Simulation summary

* Rb3AgCr2O8 (P-3m1): vdW-DF-cx (remark: doubtful) directional harmonic mean hole mass ⟨1/m_h*⟩⁻¹ 5.573 mₑ